| Compound | Space group | System | Functional | Theoretical energy gap between occupied and unoccupied states [eV] |
|---|---|---|---|---|
| trigonal ordered Sn0.5Ge0.5 | P3m1 | at a (0001) biaxial strain of +1% | HSE06 | 0.000 |